Calculations on a surface Zr atom (bonded to 6 O, and to N of the adsorbate; 1.4 Å below the adsorbate-free surface's top heavy atom; one of 2 alike) beside intact adsorbed Zr(NEtMe)4 on (-111)-oriented monoclinic ZrO2 after surface hydroxylation (4.5 × 10¹⁴ OH/cm² in bridging sites) (coverage 0.75 × 10¹⁴ cm⁻²) with r²SCAN ΔSCF on r²SCAN+rVV10 geometries (remark: its lab check passed, but had no case like this; its calibration, in a metal, may not carry over; a bond of the surface opens; less sure for a transition metal in a compound) yield a binding energy Eb of the zirconium 3d5/2 level with respect to the vacuum level of the surface without adsorbates (calibrated to one measured line) of 186.02 eV.